Calculated properties

PrZn3P3 (space group P63/mmc), Sr substituting for Pr, 1 in 6 by GGA-PBEsol → density of states within about 0.4 eV of the Fermi energy 0.718 states/eV per atom, spin polarisation in the vicinity of the Fermi level 90.12 %, net magnetic moment of the simulation cell (spin only) 9.282 Bohr magnetons, largest local spin magnetic moment μ_spin 1.898 Bohr magnetons
monoclinic LiRuPb2O6 (space group P21/c), N substitutional on O (N_O) (site 3 of 3), 1/24 substitution by r²SCAN → density of states within about 0.4 eV of the Fermi energy 0.194 states/eV per atom, spin polarisation in the vicinity of the Fermi level -12.10 %, net magnetic moment of the simulation cell (spin only) 5.675 Bohr magnetons, largest local spin magnetic moment μ_spin 1.318 Bohr magnetons
tetragonal Ti2IrNiCu2Al2 (space group P-4m2), neutral antisite Ni on the Cu sublattice (Ni_Cu) (site 2 of 2), periodic cell with 32 atoms by r²SCAN → density of states within about 0.4 eV of the Fermi energy 0.557 states/eV per atom
Zr2NiSi2 (space group C2/m) by LDA (VWN) → density of states within about 0.4 eV of the Fermi energy 0.555 states/eV per atom
hexagonal La3HfBi5 (space group P63/mcm), Pb substitutional on Bi (Pb_Bi) (7-fold site), dopant: Pb, 5% by HSE → density of states within about 0.4 eV of the Fermi energy 0.263 states/eV per atom
trigonal HfTa5N6 (space group P-3m1), neutral missing Hf atom (v_Hf), periodic cell with 48 atoms by HSE03 → density of states within about 0.4 eV of the Fermi energy 0.251 states/eV per atom
trigonal Sc3Ir2Ga3 (space group P31m) by OFR2 → density of states within about 0.4 eV of the Fermi energy 0.603 states/eV per atom
tetragonal ScAuIn5 (space group P4/mmm), Hg substitutional on In (Hg_In) (11-fold site), 1/20 substitution by SG4 → density of states within about 0.4 eV of the Fermi energy 0.452 states/eV per atom
monoclinic Y4AgSeS2 (space group P2/m), Te substitutional on S (Te_S) (site 2 of 2), 1/8 substitution by MS0 → density of states within about 0.4 eV of the Fermi energy 0.502 states/eV per atom
tetragonal YRuIrSi2 (space group I-4m2) by r²SCAN+SOC → density of states within about 0.4 eV of the Fermi energy 0.327 states/eV per atom
2H-Ag by GGA-PBEsol → density of states within about 0.4 eV of the Fermi energy 0.277 states/eV per atom
trigonal HfTiN (space group P3m1), neutral missing Hf atom (v_Hf), periodic cell with 27 atoms by r²SCAN+SOC → density of states within about 0.4 eV of the Fermi energy 0.702 states/eV per atom
tetragonal Ba2Nb5O9 (space group P4/mmm), Fe substitutional on Nb (Fe_Nb) (4-fold site), 1/10 substitution by GGA-PBEsol → density of states within about 0.4 eV of the Fermi energy 0.250 states/eV per atom, spin polarisation in the vicinity of the Fermi level -7.43 %, net magnetic moment of the simulation cell (spin only) 2.29 Bohr magnetons, largest local spin magnetic moment μ_spin 2.349 Bohr magnetons
hexagonal ScPt2Zn3 (space group P6/mmm), neutral missing Sc atom (v_Sc), periodic cell with 36 atoms by HSE → density of states within about 0.4 eV of the Fermi energy 0.380 states/eV per atom
cubic Ti3Ni (space group Pm-3n) by vdW-DF3-opt2 → density of states within about 0.4 eV of the Fermi energy 1.347 states/eV per atom
TaNb2ReS8 (space group Imm2), neutral Re-on-S antisite (site 2 of 4), 24-atom cell by r²SCAN+rVV10 → density of states within about 0.4 eV of the Fermi energy 0.317 states/eV per atom